crystal  space group  case  functional  electron affinity χ [eV]
SSe2Zn3  P63mc  (10-10) face, 10.3 Å film  HSEsol  3.7